{"formula": "α-quartz GeO2", "sg": "P3121, no. 152", "case": "Al substitutional on Ge, charge +1, spin 1, about C2 symmetry, nucleus: Ge with 4 O at 1.72 to 1.75 Å, 3.76 Å from the atom with the most spin, mean of 2 alike", "xc": "r2SCAN on HSE06 geometries", "quadrupole coupling eQVzz/h of ⁷³Ge [MHz]": 10.0, "net spin on the atom (in its Voronoi cell) [electrons]": -0.001}